Calculated properties

monoclinic BaSrAu4Ag2Zn4 (space group C2/m) by r2SCAN+D3(BJ) -> ΔHf -0.42 eV atom⁻¹
cubic VCu3 (space group Fm-3m) by BLYP -> ΔHf 0.17 eV atom⁻¹